Calculated properties

Q: What does r2SCAN+rVV10 give for the reaction MoO2Br2 → MoOBr2* + O* on clean c-TaN(100), distorted (surface cell area 1.54 nm²) (remark: its electronic state is in doubt; other bonds change too; the ideal slab's distortion is peculiar to this cell; the saddle may be that of another motion)?
A: The dTS(Mo–O) of the bond cleaved in the reaction is 3.13 angstrom and the lower limit of the transition-state imaginary frequency is 119 cm-1.